First-principles data

| Crystal | Symmetry | System | Functional | Remark | Result | lab value |
|---|---|---|---|---|---|---|
| CdS | P63mc | - | PBE | - | formation enthalpy -0.66 eV per atom | CdS (hexagonal, P63mc): formation enthalpy = -161.9 kJ/mol |
| Cd2SO | P4/mmm | -0.5% biaxial strain in the (110) plane | PBE | doubtful: the gap is so narrow that the bands may be crossed or inverted | theoretical smallest valence-to-conduction band gap at the same k-point 0.864 eV | - |
| hexagonal ZnMgO2 | P-6m2 | (10-10) biaxial strain, ε = -0.5% | r²SCAN | - | total energy per atom referenced to zero strain 0.317 meV atom⁻¹; average in-plane stress (tensile positive) -0.883 GPa | - |
| orthorhombic Cd4S3Te | Amm2 | (010) biaxial strain, ε = +1% | Stillinger-Weber (force field) | - | volume 27.3 Å^3/atom | - |
| ZrNbN2 | P3m1 | - | optB86b-vdW | doubtful: it includes the strain energy of another functional's geometry | formation enthalpy -1.60 eV per atom | - |
| CdFeTe2 | P-4m2 | - | PBE | - | unit-cell parameter a 4.465 Å; cell length c 6.301 Å; density 5.598 g cm⁻³; mean nearest-neighbour (NN) spacing 2.677 Å; shortest Te–neighbor distance in the first coordination shell 2.616 Å; longest Te bond length in the first coordination shell 2.860 Å | - |
| monoclinic MoW2TaP4 | Cm | (001) biaxial strain, ε = +0.8% | PBEsol | - | mean density of states in a window of roughly ±0.2 eV centred on E_F 0.445 states/eV per atom; total energy per atom referenced to zero strain 2.834 meV atom⁻¹; average in-plane stress (tensile positive) 3.942 GPa | - |
| Co7PtPd6 | P4/mmm | at 16 GPa | PBE | - | magnetic moment 1.07 μ_B/atom | - |